At the DFT-LDA level, orthorhombic MgAl2ZrO6 in Imm2 (remark: doubtful) shows an electron effective mass of 2.04 electron masses.
According to DFT (PBEsol), Cs2Y2S3O in Pm has an electron effective mass of 0.49 electron masses.